DFT results

Task: estimate the r²SCAN result for Ta6CuPd3 (No. 38).
Answer: calculated density 14.80 g/cc, average nearest-neighbour interatomic distance 2.738 Å, lattice constant a 4.643 Å, cell length b 4.645 Å, cell parameter along the c axis 15.28 Å and mean interatomic distance between palladium and its 14 nearest neighbouring atoms 2.935 Å

Task: estimate the BEEF-vdW result for a neutral Ti-on-Au antisite in Ti3AuN2 (P63/mmc) (48-atom cell).
Answer: mean density of states in a window of roughly ±0.4 eV centred on E_F 0.627 states/eV per atom

Q: What does r²SCAN give for magnesium telluride (No. 216)?
A: The m_e* is 0.19 m0.

Task: estimate the r2SCAN+D3(BJ) result for Nb3S (No. 5).
Answer: mean density of states in a window of roughly ±0.4 eV centred on E_F 0.575 states/eV per atom

Task: estimate the HSEsol result for the (11-20) surface plane of Ti2WMoC4 (No. 160) (7.6 Å film) (remark: doubtful: it includes the strain energy of another functional's geometry).
Answer: E_surf 3.3 J/m2

Q: What does PET-OMat-S (machine-learned potential) give for substitutional Al on the Sn site (site 3 of 6) in Sn6GeSi5 (No. 6) (1 in 12)?
A: The substitution energy is 0.0 eV.

Q: What does HISS give for the (001) surface plane of HgP2 (No. 96) (19.6 Å film)?
A: The calculated bandgap energy is 2.2 eV.

Task: estimate the HSE result for the (110) surface plane of barium vanadium trisulfide (No. 36) (5.7 Å film) (remark: doubtful).
Answer: ionization potential (IP) 4.4 eV

Task: estimate the r²SCAN result for YCu4Al2 (I4/mmm).
Answer: calculated bandgap energy 0.0 eV

Task: estimate the GGA-PBEsol result for a neutral vacancy on the N sublattice (next to 3 Ti and 3 Zr) in HfZrTi2N4 (No. 166) (32-atom cell).
Answer: mean density of states in a window of roughly ±0.4 eV centred on E_F 0.386 states/eV per atom

Q: What does r²SCAN give for La2Zn3Ge (No. 25)?
A: The mean density of states in a window of roughly ±0.4 eV centred on E_F is 0.769 states/eV per atom.

Task: estimate the DFT-LDA result for the (100) surface plane of Cs2MgBr4 (No. 139) (8.0 Å film).
Answer: calculated bandgap energy 3.3 eV

Q: What does HSE give for CaScNi2Al4 (No. 38)?
A: The mean density of states in a window of roughly ±0.4 eV centred on E_F is 0.375 states/eV per atom.

Q: What does r²SCAN give for a neutral vacancy on the Pd sublattice (site 4 of 4) in Y2TiPd9 (No. 123) (24-atom cell, from the pure elements)?
A: The E_f is 1.8 eV.

Task: estimate the SevenNet-0 (machine-learned potential) result for a neutral Ge-on-Ca antisite in Ca2Pd4Ge3Si (No. 115) (30-atom cell, from the pure elements).
Answer: E_f 2.5 eV

Q: What does r²SCAN give for substitutional vanadium on the Pt site in damiaoite (PtIn2) (1 in 8)?
A: The substitution energy is 3.0 eV.

Task: estimate the MS2 result for a neutral La-on-Ag antisite (6-fold site) in LaAg3Sb2 (No. 164) (36-atom cell) (remark: doubtful: the moment doesn't fit the electron count, so bands are partly filled on this k-mesh).
Answer: total magnetization of the cell 1.004 Bohr magnetons and largest atomic spin magnetic moment 0.132 Bohr magnetons

Q: What does SevenNet-l3i5 (machine-learned potential) give for YPt2Ga (No. 194)?
A: The incompressibility is 121 GPa.

Task: estimate the vdW-DF-cx result for the (10-10) surface of MgAu4CuAl2 (R-3m) (5.1 Å film) (remark: doubtful: the cells may differ in a second way, such as a distortion that only some of them made, so their differences needn't come from the stated change).
Answer: mean density of states in a window of roughly ±0.2 eV centred on E_F 0.325 states/eV per atom

Task: estimate the GGA-PBEsol result for TiV3N2 (Imma).
Answer: V/N 11 Å^3/atom

Task: estimate the GGA-PBEsol result for Ba2PtAs2 (No. 12).
Answer: θ_D^el 204.3 K

Q: What does r²SCAN give for the (110) surface plane of Ba4P2O (No. 64) (6.5 Å film)?
A: The ionization potential (IP) is 2.5 eV.

Q: What does r2SCAN+SOC give for a neutral vacancy on the Te sublattice (site 1 of 3) in PdTa2Te6 (No. 12) (27-atom cell, from the pure elements) (remark: doubtful: it includes the strain energy of another functional's geometry)?
A: The E_f is 2.4 eV.

Task: estimate the r²SCAN result for the (11-20) surface plane of PtPdNi2 (No. 160) (5.3 Å film).
Answer: E_surf 2.0 J/m2

Task: estimate the r²SCAN result for a neutral vacancy on the Co sublattice (site 3 of 3) in Co3NiGe8 (No. 5) (36-atom cell).
Answer: mean radial displacement of the defect's first coordination shell (positive outward) -0.010 Å and maximum displacement of a host atom from its unrelaxed position 0.141 Å

Task: estimate the HSE result for the (100) surface of Pt2Pd4In (C2/m) (8.6 Å film).
Answer: vacuum work function 4.9 eV

Q: What does GGA-PBEsol give for the (0001) surface plane of Pt7Pd2 (No. 162) (6.8 Å film)?
A: The E_surf is 1.8 J/m2.

Q: What does GGA-PBEsol give for the (100) surface plane of Ba2SrGe6 (No. 71) (4.7 Å film)?
A: The ionization potential (IP) is 3.1 eV.

Task: estimate the r²SCAN result for a neutral Cu-on-Ag antisite (site 2 of 2) in Au12Ag3Cu (No. 123) (32-atom cell).
Answer: mean radial displacement of the defect's first coordination shell (positive outward) -0.042 Å and maximum displacement of a host atom from its unrelaxed position 0.065 Å

Task: estimate the DFT-LDA result for a neutral vacancy on the Ge sublattice (site 5 of 5) in Ge4Si3 (No. 119) (70-atom cell, Si-rich) (remark: doubtful: it includes the strain energy of another functional's geometry).
Answer: E_f 2.8 eV

Task: estimate the r2SCAN+rVV10+SOC result for the (101) surface of LaNbO4 (I41/a) (4.9 Å film) (remark: doubtful: it includes the strain energy of another functional's geometry).
Answer: E_surf 1.1 J/m2

Q: What does DFT-LDA give for Zr4CS (P2/m)?
A: The mean density of states in a window of roughly ±0.4 eV centred on E_F is 0.711 states/eV per atom.